With r²SCAN+U, we obtain for K2Cu4O(SO4)4 (P-421c) a shear modulus G of 22 GPa and an E-modulus of 53 GPa.
With r2SCAN, we obtain for a (10-14)-oriented surface of CuLa2Te (R-3m) a surface energy of 0.55 J m⁻².
With r²SCANh, we obtain for Mg11HfBeSi11As24 (P1) a net magnetization of 0.00 μ_B/atom.
With r2SCAN, we obtain for Mn3O (P4/nmm) a V/N of 12.3 Å^3/atom.